Relaxed structures from a DFT study of Al on Zn's site at the threading mixed (a+c) dislocation in ZnO (P63mc)

They can include metastable forms and reference structures, such as a clean host or a free molecule. Learned potentials proposed many of the starting structures, and made any amorphous part.

The defect in the dipole's cell (AlO336Zn335, charge +1), relaxed in r2SCAN:
672
Lattice="19.4025 -19.5811 2.2742 19.1206 19.5811 -3.3933 0 0 10.4225" pbc="T T T"
O 21.9 9.302 -1.964
O 17.102 12.103 -2.027
O 23.551 12.127 -1.991
O 15.611 14.976 -1.981
O 20.341 12.111 -1.938
O 18.879 14.929 -1.835
O 22.122 14.932 -1.826
Zn 28.384 7.472 -1.728
Zn 13.817 10.274 -1.676
Zn 26.741 10.242 -1.597
O 17.619 17.749 -1.614
O 20.847 17.724 -1.614
Zn 15.465 13.052 -1.477
Zn 25.165 7.488 -1.411
Zn 17.025 10.205 -1.439
Zn 23.519 10.262 -1.387
Zn 25.185 13.054 -1.403
Zn 26.898 4.75 -1.339
Zn 18.698 7.415 -1.321
Zn 21.957 7.458 -1.283
Zn 20.281 10.231 -1.338
Zn 18.712 13.023 -1.314
Zn 21.958 13.043 -1.289
Zn 17.246 15.835 -1.194
Zn 32.417 1.412 -1.111
Zn 20.52 4.665 -1.111
Zn 23.745 4.685 -1.143
Zn 20.51 15.828 -1.135
Zn 35.686 0.914 -0.974
Zn 28.839 2.078 -1.032
Zn 25.728 1.915 -0.909
Zn 19.257 18.624 -0.897
Zn 19.35 1.902 -0.831
Zn 22.546 1.902 -0.839
Zn 27.696 -0.843 -0.556
Zn 24.525 -0.89 -0.527
O 8.439 1.937 -0.526
O 11.644 1.885 -0.544
Zn 34.6 3.769 -0.381
O 32.813 4.707 -0.441
O 7.21 4.701 -0.296
Zn 26.578 -3.677 -0.181
Zn 13.004 0.559 -0.229
O 31.692 -4.426 -0.148
O 10.546 4.62 -0.137
O 9.028 7.473 -0.094
Zn 29.861 -3.588 0.006
Zn 3.627 0.915 0.022
Zn 6.834 0.929 0.002
Zn 10.019 0.875 -0.012
O 10.697 10.315 0.044
Zn 28.378 -6.451 0.141
O 30.119 4.565 0.132
Zn 17.027 -3.745 0.153
Zn 5.576 3.727 0.238
O 12.307 7.382 0.155
O 28.332 7.457 0.238
Zn 8.827 3.708 0.296
O 13.955 4.402 0.34
O 13.869 10.305 0.32
Zn 7.363 6.534 0.427
O 26.69 10.263 0.372
Zn 31.613 -6.357 0.454
Zn 12.122 3.568 0.504
O 15.474 7.36 0.472
O 15.497 13.125 0.513
O 12.339 -4.738 0.647
O 33.837 -1.776 0.635
Al 31.667 3.837 0.649
O 26.926 4.694 0.631
Zn 10.594 6.462 0.592
O 25.149 7.473 0.559
O 17.055 10.236 0.55
O 20.283 10.245 0.643
O 23.494 10.278 0.587
O 25.13 13.1 0.571
Zn 15.581 -6.58 0.706
Zn 29.99 6.529 0.683
O 18.725 7.407 0.666
O 21.962 7.445 0.694
O 18.715 13.061 0.669
O 21.932 13.08 0.688
O 10.742 -7.504 0.82
Zn 33.341 -3.729 0.825
O 32.221 2.103 0.762
O 17.253 4.549 0.765
O 23.771 4.647 0.833
Zn 12.233 9.272 0.782
Zn 28.354 9.333 0.837
O 17.25 15.894 0.795
O 20.482 15.884 0.848
O 28.919 1.932 0.944
O 20.544 4.623 0.874
Zn 13.827 6.321 0.924
Zn 13.799 12.189 0.949
Zn 14.01 -9.353 0.983
O 35.588 1.041 1.024
Zn 14.043 -3.939 1.053
O 22.579 1.85 1.144
O 25.772 1.858 1.073
Zn 26.798 6.59 1.118
Zn 15.402 9.26 1.059
Zn 25.132 9.347 1.14
O 19.225 18.689 1.08
O 7.592 -7.482 1.196
Zn 12.42 -6.597 1.239
O 9.29 -4.697 1.214
O 30.701 -0.616 1.165
O 16.162 1.716 1.172
O 19.373 1.831 1.155
Zn 28.54 3.821 1.217
Zn 17.08 6.47 1.243
Zn 18.657 9.298 1.24
Zn 17.064 12.105 1.193
Zn 23.564 12.128 1.247
Zn 15.55 14.958 1.228
Zn 15.583 3.623 1.345
Zn 23.591 6.542 1.327
Zn 21.911 9.327 1.27
Zn 20.331 12.105 1.292
Zn 10.824 -9.348 1.435
O 27.733 -0.923 1.423
Zn 35.47 -0.906 1.402
Zn 20.352 6.526 1.368
Zn 18.863 14.89 1.388
Zn 22.112 14.906 1.407
O 6.191 -4.642 1.468
O 11.32 -1.955 1.512
O 14.917 -1.381 1.547
O 21.352 -0.958 1.488
O 24.564 -0.95 1.456
Zn 18.905 3.727 1.545
Zn 25.394 3.753 1.481
O 18.123 -1.023 1.552
Zn 22.173 3.743 1.574
O 34.548 3.943 1.576
Zn 17.637 17.666 1.606
Zn 20.84 17.678 1.615
Zn 9.249 -6.58 1.713
O 4.946 -1.835 1.743
O 8.153 -1.829 1.651
Zn 32.443 -1.084 1.687
O 12.96 0.585 1.726
Zn 30.597 1.299 1.714
Zn 10.941 -3.845 1.767
O 23.366 -3.746 1.776
O 26.636 -3.743 1.812
Zn 27.392 0.991 1.787
Zn 34.068 2.059 1.774
O 20.143 -3.754 1.861
Zn 17.817 0.904 1.916
Zn 20.989 0.948 1.888
Zn 24.191 0.954 1.855
O 23.341 -14.888 1.957
O 21.913 -6.54 2.035
O 25.156 -6.533 2
O 29.968 -3.642 2.011
O 10.034 0.949 1.961
O 3.633 0.961 2.005
O 6.855 0.98 1.982
O 20.118 -14.892 2.051
O 21.9 -12.116 2.123
O 25.146 -12.1 2.079
O 23.575 -9.324 2.101
O 26.837 -9.301 2.134
O 28.428 -6.476 2.13
O 16.967 -3.884 2.114
Zn 7.816 -3.719 2.086
Zn 29.357 -1.752 2.146
Zn 14.845 0.629 2.094
O 20.349 -9.336 2.226
O 18.7 -6.586 2.24
Zn 4.622 -3.725 2.224
Zn 22.968 -1.848 2.2
Zn 26.164 -1.846 2.19
O 5.597 3.773 2.222
Zn 19.811 -18.691 2.345
O 16.955 -14.817 2.289
O 18.697 -12.089 2.324
Zn 19.768 -1.853 2.267
Zn 13.041 -1.457 2.33
Zn 9.816 -0.977 2.337
O 8.868 3.776 2.287
Zn 16.581 -1.972 2.368
Zn 6.574 -0.925 2.421
O 31.512 4.06 2.362
O 7.384 6.573 2.409
Zn 21.755 -15.884 2.548
O 17.122 -9.328 2.52
O 31.679 -6.329 2.457
Zn 21.775 -4.639 2.524
Zn 24.993 -4.628 2.487
Zn 3.349 -0.94 2.47
O 12.205 3.672 2.507
Zn 28.285 -4.557 2.603
O 10.636 6.5 2.58
O 29.87 6.58 2.64
Zn 18.569 -15.9 2.683
Zn 23.537 -13.062 2.68
O 15.489 -12.086 2.699
Zn 25.205 -10.238 2.73
Zn 23.544 -7.441 2.674
Zn 26.782 -7.41 2.706
O 15.489 -6.55 2.67
Zn 18.636 -4.685 2.711
Zn 11.72 1.737 2.674
Zn 2.028 1.847 2.729
Zn 5.255 1.876 2.695
Zn 8.475 1.869 2.704
Zn 33.221 4.844 2.747
Zn 20.331 -13.078 2.796
Zn 21.99 -10.265 2.782
Zn 28.44 -10.235 2.826
Zn 20.359 -7.463 2.805
O 33.383 -3.536 2.846
O 12.276 9.28 2.777
O 28.265 9.326 2.805
O 13.917 -9.322 2.948
Zn 30.03 -7.367 2.905
O 13.844 -3.672 2.905
Zn 7.228 4.669 2.928
O 13.882 6.321 2.928
O 13.853 12.192 2.949
Zn 18.794 -10.246 2.994
Zn 31.59 -4.422 3.041
Zn 17.171 -13.029 3.088
Zn 17.172 -7.459 3.111
Zn 10.527 4.575 3.073
O 26.719 6.522 3.085
Zn 9.004 7.465 3.124
O 15.443 9.246 3.055
O 25.085 9.313 3.109
O 12.316 -12.082 3.183
O 12.33 -6.516 3.207
Zn 15.504 -4.658 3.209
O 28.438 3.746 3.175
O 17.115 6.431 3.233
O 18.675 9.28 3.224
O 21.899 9.3 3.247
O 17.094 12.112 3.185
O 23.55 12.126 3.22
O 15.581 15.006 3.233
O 20.349 6.48 3.348
O 23.551 6.483 3.302
Zn 10.653 10.317 3.258
O 20.34 12.109 3.273
Zn 15.603 -10.236 3.36
O 10.739 -9.302 3.4
O 35.451 -0.854 3.376
O 15.648 3.546 3.352
Zn 30.089 4.793 3.408
Zn 12.241 7.368 3.363
O 18.877 14.923 3.376
O 22.121 14.929 3.386
O 32.432 -0.618 3.54
O 18.915 3.661 3.535
O 25.327 3.663 3.457
Zn 13.84 4.397 3.52
Zn 28.368 7.507 3.492
Zn 13.816 10.28 3.536
Zn 14.005 -12.986 3.568
Zn 14.005 -7.47 3.579
O 22.144 3.67 3.556
Zn 26.732 10.253 3.614
O 17.642 17.73 3.59
O 20.856 17.717 3.597
O 9.164 -6.514 3.68
O 10.801 -3.712 3.731
O 30.602 1.322 3.673
O 34.164 2.098 3.748
Zn 15.414 7.349 3.684
Zn 15.457 13.075 3.727
Zn 12.411 -10.23 3.821
O 24.148 0.872 3.836
O 27.367 0.912 3.77
Zn 25.164 7.487 3.8
Zn 17.022 10.211 3.771
Zn 23.517 10.261 3.825
Zn 25.181 13.057 3.808
Zn 12.51 -4.678 3.899
Zn 33.86 -1.867 3.937
O 17.782 0.835 3.894
O 20.954 0.872 3.868
Zn 26.916 4.746 3.876
Zn 18.698 7.417 3.89
Zn 21.959 7.456 3.928
Zn 20.28 10.23 3.874
Zn 18.71 13.019 3.899
Zn 21.957 13.041 3.922
Zn 17.214 4.601 3.973
Zn 17.24 15.827 4.014
Zn 10.839 -7.461 4.065
O 7.728 -3.642 4.058
O 29.31 -1.875 4.134
O 14.767 0.577 4.054
Zn 20.525 4.665 4.099
Zn 23.757 4.682 4.067
Zn 20.507 15.824 4.075
O 4.567 -3.666 4.201
O 19.721 -1.925 4.245
O 22.925 -1.916 4.179
O 26.133 -1.914 4.17
Zn 35.7 0.919 4.207
Zn 32.498 1.303 4.239
Zn 28.889 2.107 4.17
O 19.782 -18.626 4.33
O 16.587 -2.095 4.345
O 12.954 -1.322 4.294
O 9.726 -0.886 4.324
Zn 25.748 1.92 4.308
Zn 19.267 18.62 4.312
Zn 7.638 -7.477 4.437
O 3.298 -0.878 4.449
O 6.503 -0.852 4.401
Zn 16.147 1.851 4.381
Zn 19.354 1.904 4.38
Zn 22.555 1.905 4.374
O 21.76 -15.842 4.527
Zn 9.324 -4.726 4.46
O 21.718 -4.683 4.499
O 24.968 -4.665 4.471
Zn 30.652 -0.551 4.453
O 28.297 -4.596 4.601
O 18.558 -15.841 4.658
O 23.538 -13.028 4.657
O 25.209 -10.22 4.71
O 23.522 -7.449 4.652
O 26.797 -7.413 4.692
Zn 6.192 -4.666 4.706
O 18.544 -4.74 4.678
Zn 21.329 -0.886 4.715
Zn 24.527 -0.887 4.685
Zn 27.694 -0.836 4.671
O 1.997 1.905 4.708
O 5.218 1.932 4.675
O 8.44 1.935 4.685
O 11.643 1.883 4.667
O 32.969 4.809 4.68
O 20.311 -13.044 4.769
O 21.965 -10.249 4.756
O 28.471 -10.215 4.814
O 20.301 -7.475 4.774
Zn 11.243 -2.078 4.752
Zn 14.885 -1.302 4.775
Zn 18.107 -0.909 4.774
Zn 34.611 3.732 4.836
O 30.086 -7.361 4.904
Zn 8.12 -1.881 4.88
O 7.211 4.699 4.915
O 18.745 -10.234 4.962
Zn 23.341 -3.681 5.003
Zn 26.582 -3.669 5.03
Zn 4.926 -1.876 4.973
Zn 13.003 0.557 4.979
Zn 18.192 -17.733 5.087
O 17.129 -12.979 5.051
O 17.087 -7.478 5.077
O 31.697 -4.404 5.066
Zn 20.146 -3.669 5.093
O 10.546 4.619 5.074
O 9.028 7.471 5.117
Zn 23.385 -14.921 5.19
Zn 25.138 -6.484 5.23
O 15.347 -4.756 5.164
Zn 29.869 -3.561 5.225
Zn 3.63 0.913 5.231
Zn 6.835 0.927 5.212
Zn 10.019 0.872 5.199
Zn 20.198 -14.935 5.288
Zn 25.157 -12.102 5.309
O 15.542 -10.211 5.323
Zn 23.588 -9.296 5.335
Zn 21.924 -6.484 5.271
O 10.696 10.313 5.255
Zn 21.948 -12.118 5.362
Zn 26.819 -9.282 5.36
Zn 28.383 -6.439 5.352
Zn 17.033 -3.738 5.362
Zn 5.578 3.725 5.448
O 29.945 4.758 5.359
O 12.306 7.381 5.367
Zn 17.119 -14.866 5.547
O 13.96 -12.906 5.522
Zn 20.401 -9.304 5.469
O 13.902 -7.501 5.543
Zn 18.75 -6.516 5.484
Zn 8.828 3.707 5.507
O 28.301 7.517 5.46
O 13.869 10.303 5.532
Zn 18.798 -12.09 5.57
O 13.955 4.4 5.551
Zn 7.363 6.532 5.638
O 26.675 10.285 5.583
Zn 31.617 -6.339 5.664
Zn 12.122 3.567 5.714
O 15.473 7.359 5.683
O 15.502 13.114 5.717
O 12.329 -10.238 5.785
Zn 17.221 -9.301 5.765
Zn 31.656 3.998 5.774
O 26.88 4.707 5.842
Zn 10.594 6.461 5.803
O 25.134 7.484 5.768
O 17.056 10.232 5.76
O 23.488 10.283 5.798
O 25.124 13.109 5.782
Zn 15.584 -6.562 5.913
O 12.348 -4.721 5.861
O 33.836 -1.732 5.905
Zn 29.972 6.638 5.921
O 18.723 7.405 5.877
O 21.957 7.446 5.906
O 20.281 10.246 5.854
O 18.715 13.061 5.883
O 21.929 13.083 5.899
Zn 15.657 -12.044 5.951
O 10.743 -7.484 6.031
O 17.251 4.547 5.976
O 23.758 4.647 6.043
Zn 12.233 9.271 5.992
O 17.255 15.896 6.005
Zn 33.317 -3.659 6.086
O 28.94 1.976 6.137
O 20.539 4.622 6.085
Zn 13.826 6.319 6.135
Zn 28.344 9.382 6.059
O 20.482 15.886 6.058
Zn 14.019 -9.332 6.192
O 35.717 1.014 6.199
O 32.536 1.362 6.207
Zn 13.8 12.189 6.157
Zn 14.047 -3.906 6.267
O 25.784 1.858 6.288
Zn 26.785 6.601 6.323
Zn 15.402 9.259 6.269
O 19.221 18.691 6.292
Zn 12.433 -12.069 6.432
O 7.588 -7.473 6.404
Zn 12.423 -6.582 6.448
O 9.29 -4.691 6.425
O 30.627 -0.611 6.396
O 16.163 1.714 6.384
O 19.375 1.83 6.366
O 22.584 1.849 6.356
Zn 28.515 3.859 6.431
Zn 25.126 9.354 6.352
Zn 17.067 12.1 6.403
Zn 15.567 14.943 6.437
Zn 17.078 6.468 6.454
Zn 23.586 6.542 6.538
Zn 18.657 9.296 6.451
Zn 21.909 9.327 6.482
Zn 20.331 12.105 6.504
Zn 23.561 12.132 6.458
Zn 10.815 -9.33 6.642
O 27.722 -0.926 6.643
Zn 35.508 -0.911 6.617
Zn 15.581 3.621 6.556
Zn 20.35 6.524 6.579
Zn 18.865 14.891 6.599
Zn 22.111 14.909 6.618
O 6.19 -4.64 6.678
O 11.319 -1.95 6.722
O 21.35 -0.959 6.699
O 24.559 -0.953 6.666
Zn 25.376 3.747 6.696
O 14.913 -1.39 6.756
O 18.121 -1.023 6.764
Zn 32.508 -0.63 6.782
Zn 18.902 3.726 6.756
Zn 22.166 3.74 6.785
O 34.531 3.874 6.801
Zn 17.631 17.669 6.821
Zn 20.837 17.68 6.825
Zn 9.245 -6.573 6.925
O 8.153 -1.827 6.861
O 12.962 0.587 6.936
Zn 30.635 1.428 6.939
Zn 10.94 -3.839 6.977
O 23.364 -3.747 6.987
O 26.629 -3.745 7.022
O 4.949 -1.837 6.954
Zn 27.428 0.998 6.984
Zn 34.204 1.965 7.033
O 18.189 -17.667 7.064
O 20.145 -3.753 7.072
Zn 17.82 0.904 7.128
Zn 20.992 0.947 7.1
Zn 24.2 0.951 7.064
O 23.344 -14.889 7.168
O 21.915 -6.541 7.247
O 25.155 -6.534 7.211
O 29.956 -3.659 7.231
O 3.648 0.959 7.214
O 6.861 0.98 7.192
O 10.037 0.951 7.172
O 20.124 -14.895 7.261
O 21.902 -12.117 7.334
O 25.146 -12.101 7.29
O 23.576 -9.325 7.312
O 26.836 -9.304 7.344
O 28.425 -6.482 7.339
O 16.972 -3.881 7.324
Zn 7.814 -3.716 7.297
Zn 14.847 0.626 7.304
O 20.352 -9.337 7.438
Zn 4.62 -3.725 7.434
Zn 22.965 -1.849 7.413
Zn 26.161 -1.845 7.406
Zn 29.376 -1.75 7.366
O 5.599 3.774 7.433
Zn 19.815 -18.69 7.55
O 16.974 -14.835 7.51
O 18.702 -12.091 7.536
O 18.707 -6.582 7.452
Zn 19.767 -1.853 7.479
Zn 13.035 -1.446 7.543
Zn 9.814 -0.975 7.549
O 8.869 3.776 7.498
Zn 16.58 -1.972 7.581
Zn 6.574 -0.924 7.632
O 31.473 3.629 7.615
O 7.383 6.573 7.621
O 17.136 -9.318 7.732
O 31.678 -6.334 7.667
Zn 21.774 -4.64 7.736
Zn 24.99 -4.63 7.698
Zn 3.353 -0.94 7.681
O 12.205 3.672 7.718
Zn 21.76 -15.887 7.759
Zn 28.275 -4.563 7.813
O 10.636 6.5 7.791
Zn 18.584 -15.912 7.903
Zn 23.538 -13.064 7.891
O 15.517 -12.057 7.918
Zn 25.205 -10.24 7.941
Zn 23.544 -7.442 7.886
Zn 26.78 -7.413 7.917
O 15.498 -6.545 7.879
Zn 18.639 -4.682 7.925
Zn 11.722 1.738 7.886
Zn 2.051 1.848 7.944
Zn 5.264 1.877 7.908
Zn 8.478 1.869 7.916
O 29.891 6.49 7.89
Zn 20.334 -13.082 8.008
Zn 21.991 -10.267 7.994
Zn 28.44 -10.236 8.036
Zn 20.362 -7.464 8.017
Zn 33.1 4.647 7.958
O 12.276 9.277 7.989
O 28.274 9.299 8.026
Zn 30.029 -7.369 8.112
O 13.851 -3.669 8.125
O 33.393 -3.57 8.091
Zn 7.229 4.669 8.14
O 13.882 6.32 8.139
Zn 18.798 -10.249 8.207
O 13.935 -9.304 8.16
Zn 31.581 -4.424 8.244
O 13.856 12.187 8.16
Zn 17.174 -13.04 8.294
Zn 17.18 -7.451 8.325
Zn 10.528 4.575 8.285
O 26.715 6.522 8.291
Zn 9.003 7.463 8.336
O 15.444 9.243 8.266
O 25.087 9.314 8.321
O 12.344 -12.055 8.403
O 12.335 -6.509 8.418
Zn 15.509 -4.655 8.418
O 28.408 3.731 8.403
O 17.115 6.43 8.444
O 18.678 9.277 8.436
O 23.55 6.485 8.514
Zn 10.651 10.311 8.47
Zn 15.619 -10.215 8.58
O 10.742 -9.286 8.611
O 35.455 -0.844 8.591
O 15.647 3.544 8.564
Zn 30.125 4.668 8.563
O 20.349 6.479 8.56
Zn 12.241 7.366 8.575
O 18.913 3.659 8.746
O 25.312 3.663 8.673
Zn 13.84 4.397 8.732
Zn 14.038 -12.951 8.808
Zn 14.012 -7.454 8.791
O 32.466 -0.533 8.75
O 22.137 3.668 8.768
O 9.164 -6.507 8.893
O 10.802 -3.707 8.941
O 30.496 1.244 8.885
Zn 15.414 7.347 8.895
Zn 12.423 -10.199 9.024
O 24.132 0.864 9.045
O 27.326 0.893 8.97
O 34.182 2.117 9.013
Zn 12.511 -4.671 9.107
Zn 33.82 -1.856 9.055
O 17.779 0.831 9.106
O 20.947 0.867 9.079
Zn 17.212 4.6 9.185
Zn 10.843 -7.446 9.277
O 7.726 -3.638 9.27
O 14.768 0.572 9.264
O 4.564 -3.661 9.412
O 22.922 -1.921 9.393
O 26.13 -1.923 9.387
O 29.316 -1.896 9.371
O 19.824 -18.635 9.535
O 19.718 -1.931 9.458
O 12.951 -1.32 9.506
O 9.724 -0.883 9.536
O 16.583 -2.102 9.558
O 6.501 -0.849 9.613
Zn 30.694 -0.597 9.602
Zn 16.145 1.849 9.593
O 21.764 -15.839 9.739
Zn 7.633 -7.459 9.652
Zn 9.325 -4.718 9.673
O 21.713 -4.687 9.711
O 24.963 -4.67 9.683
O 3.296 -0.874 9.661
O 28.286 -4.612 9.812
O 18.564 -15.844 9.879
O 23.535 -13.027 9.869
O 25.205 -10.222 9.921
O 23.517 -7.452 9.863
O 26.791 -7.42 9.904
O 18.538 -4.751 9.893
Zn 6.189 -4.658 9.919
Zn 21.326 -0.89 9.926
O 1.992 1.906 9.924
O 5.215 1.934 9.888
O 20.305 -13.043 9.982
O 21.959 -10.25 9.968
O 28.469 -10.218 10.025
O 20.294 -7.481 9.987
Zn 11.24 -2.074 9.966
Zn 14.882 -1.307 9.989
Zn 18.103 -0.914 9.986
O 30.082 -7.369 10.114
Zn 8.118 -1.877 10.092
O 18.734 -10.246 10.175
Zn 23.337 -3.686 10.214
Zn 4.923 -1.872 10.184
Zn 18.253 -17.741 10.315
O 17.112 -13.002 10.259
O 17.077 -7.505 10.292
Zn 20.14 -3.676 10.305
Zn 23.388 -14.92 10.401
Zn 25.134 -6.489 10.441
O 15.347 -4.775 10.374
Zn 20.201 -14.933 10.501
Zn 25.155 -12.103 10.521
O 15.518 -10.27 10.546
Zn 23.583 -9.299 10.547
Zn 21.918 -6.489 10.483
Zn 21.943 -12.119 10.573
Zn 26.816 -9.287 10.571
Zn 17.088 -14.89 10.743
Zn 20.389 -9.312 10.68
Zn 18.739 -6.53 10.697
O 13.919 -13.069 10.778
Zn 18.778 -12.104 10.779
O 13.897 -7.522 10.757
O 12.326 -10.279 10.991
Zn 17.196 -9.334 10.977
Zn 15.609 -12.118 11.158
Zn 12.434 -12.104 11.645
O 18.179 -17.67 12.297
